Computed values

Crystal	Case	Method	Remark	ε(+3/+1) − E_VBM at ΔV/V = +1.5% (hydrostatic) [eV]	Charge transition level ε(+3/+1) relative to the VBM at +2% biaxial strain in the (001) plane, most favorable defect orientation [eV]	ε(+3/+1) − E_VBM for the lowest-energy orientation under [110] uniaxial stress at -1% strain [eV]	ε(+3/+1) − E_VBM for the lowest-energy orientation under [110] uniaxial stress at +1% strain [eV]
CdTe	vacancy–H complex (Va_Te–H_i), charge-state-specific ground-state geometry	hybrid DFT (HSE06)	the pair may not be bound; not checked against measurements	0.206	0.103	0.005	0.093